{"formula": "OBO adsorbed on Mo(321)", "xc": "r²SCAN+rVV10//rev-vdW-DF2", "remark": "the same calculation in rev-vdW-DF2 missed its lab check", "E_f [H2O(g)/BH3(g)/H2(g) reference] [eV]": -5.06}